formula & case & theory & N$_{p}$↑ − N$_{p}$↓ in the atom's PAW sphere [electrons] \\
\hline
monoclinic hafnium(IV) oxide & substitutional osmium on the hafnium site, charge +2, spin 1, about C1 symmetry, nucleus: O with 1 Os at 1.97 Å and 2 Hf at 2.12 Å, 1.97 Å from the atom with the most spin & HSE06 hybrid DFT & 0.033 \\